rocksalt calcium sulfide
functional: r2SCAN
modulus of rigidity (G): 43 GPa
Young's modulus E: 105 GPa

tetragonal FeGaAl in I4mm, tetragonal
functional: r2SCAN
modulus of rigidity (G): 98 GPa
Young's modulus E: 231 GPa

monoclinic Mn3As2 in C2/m, monoclinic
functional: r2SCAN
modulus of rigidity (G): 37 GPa
Young's modulus E: 94 GPa

orthorhombic Ti2BC in Cmcm, orthorhombic
functional: r2SCAN
modulus of rigidity (G): 175 GPa
Young's modulus E: 416 GPa

hexagonal MnFeAs in P-62m, hexagonal
functional: r2SCAN
modulus of rigidity (G): 48 GPa
Young's modulus E: 121 GPa

Nb3Ge in P42/n, no spin
functional: r2SCAN
modulus of rigidity (G): 69 GPa
Young's modulus E: 184 GPa

orthorhombic Ag4HfTe4 in Pbam, orthorhombic
functional: r2SCAN
modulus of rigidity (G): 16.2 GPa
Young's modulus E: 44 GPa

FeBeB in Pnma
functional: r2SCAN
modulus of rigidity (G): 182 GPa
Young's modulus E: 431 GPa